Q: What does DFT (PBE) give for rhombohedral PtFe (R-3m)?
A: The net magnetization is 1.60 μB per atom.
Experiment gives PtFe (L1_0, P4/mmm) a saturation moment per atom of 1.7 μB (approximate value, magnetometry).

Q: What does DFT (PBE) give for a neutral Si vacancy (site 3 of 7) in Ge3Si7 (Cm) (30-atom cell)?
A: The avg. 1NN radial relaxation around the defect (+ outward, − inward) is -0.168 Å and the maximum host-atom displacement Δr_max is 0.235 Å.

Q: What does revPBE+D3 give for the (010) monoclinic GaAlN2 surface (Cm) (4.8 Å film)?
A: The electron affinity (EA) is 3.61 eV.

Q: What does PBE+D3 give for Ga2AlP3 (I-4m2) (remark: doubtful: it includes the strain energy of another functional's geometry)?
A: The formation energy from the elements is -0.50 eV per atom.